[r²SCAN+U] colquiriite-type LiCaCrF6: min. optical phonon freq. (Γ point) = 95 cm⁻¹, maximum phonon frequency ω_max at the Gamma point (no NAC) = 639 cm⁻¹
[r²SCAN+U] Mo2O3 (molybdenum oxide) [R-3c]: min. optical phonon freq. (Γ point) = 180 cm⁻¹, maximum phonon frequency ω_max at the Gamma point (no NAC) = 650 cm⁻¹
[r²SCAN+rVV10] chabazite-type AlPO4: min. optical phonon freq. (Γ point) = 36 cm⁻¹, highest optical phonon frequency for q → 0 including the nonanalytic term = 1256 cm⁻¹
[r²SCAN+rVV10] AuMo2S4Br [Pmm2]: min. optical phonon freq. (Γ point) = 15 cm⁻¹, highest optical phonon frequency for q → 0 including the nonanalytic term = 472 cm⁻¹
[r²SCAN+rVV10] PbHgF4 [I41/amd]: min. optical phonon freq. (Γ point) = 67 cm⁻¹, highest optical phonon frequency for q → 0 including the nonanalytic term = 354 cm⁻¹
[r²SCAN+D4] C5H7S2Cl [P2_1/m]: min. optical phonon freq. (Γ point) = 52 cm⁻¹, highest optical phonon frequency for q → 0 including the nonanalytic term = 3178 cm⁻¹
[r²SCAN+U] Cs2NiF5 (cesium nickel fluoride) [P4/mmm]: min. optical phonon freq. (Γ point) = 59 cm⁻¹, maximum phonon frequency ω_max at the Gamma point (no NAC) = 581 cm⁻¹
[r2SCAN] LiMgNiH6 (lithium magnesium nickel hydride) [F-43m]: min. optical phonon freq. (Γ point) = 197 cm⁻¹, maximum phonon frequency ω_max at the Gamma point (no NAC) = 1814 cm⁻¹
[r2SCAN] WCoB (tungsten cobalt boride) [Pnma]: min. optical phonon freq. (Γ point) = 132 cm⁻¹, maximum phonon frequency ω_max at the Gamma point (no NAC) = 614 cm⁻¹
[r²SCAN+rVV10] Be3O2F2 [Cmc2_1]: min. optical phonon freq. (Γ point) = 128 cm⁻¹, highest optical phonon frequency for q → 0 including the nonanalytic term = 1097 cm⁻¹
[r²SCAN+rVV10] AlSbO3 [R-3]: min. optical phonon freq. (Γ point) = 149 cm⁻¹, highest optical phonon frequency for q → 0 including the nonanalytic term = 823 cm⁻¹
[r²SCAN+rVV10] Pb3(CO3)2F2 [C2]: min. optical phonon freq. (Γ point) = 51 cm⁻¹, highest optical phonon frequency for q → 0 including the nonanalytic term = 1520 cm⁻¹
[r2SCAN] RbTlO2 (rubidium thallium oxide) [R-3m]: min. optical phonon freq. (Γ point) = 72 cm⁻¹, maximum phonon frequency ω_max at the Gamma point (no NAC) = 425 cm⁻¹
[r²SCAN+rVV10] Si3O5(OH)2 [C2]: min. optical phonon freq. (Γ point) = 50 cm⁻¹, highest optical phonon frequency for q → 0 including the nonanalytic term = 3390 cm⁻¹
[r²SCAN+rVV10] Rb2Ba2Te3 (rubidium barium telluride) [I2_13]: min. optical phonon freq. (Γ point) = 50 cm⁻¹, highest optical phonon frequency for q → 0 including the nonanalytic term = 132 cm⁻¹
[r²SCAN+rVV10] Cs2LiAcBr6 (cesium lithium actinium bromide) [Fm-3m]: min. optical phonon freq. (Γ point) = -21 cm⁻¹, highest optical phonon frequency for q → 0 including the nonanalytic term = 259 cm⁻¹